GGA-PBEsol gives BaMg3Se4 (P63/mmc) a computed lowest direct band-gap energy E_dir of 1.615 eV. GLLB-SC gives rubidium niobate (R3m) (using the KNbO3 cell parameters) a computed lowest direct band-gap energy E_dir of 5.095 eV. As measured, unstrained MgSe (zinc blende, F-43m) has a band gap of 4.05 eV (300 K). HSE06 hybrid DFT gives magnesium selenide (R3m) (+3% [1-100] uniaxial strain, lateral dimensions fixed) a computed lowest direct band-gap energy E_dir of 3.433 eV. RS-DDH predicts that ScSbO4 (Cmmm) has a computed lowest direct band-gap energy E_dir of 3.869 eV.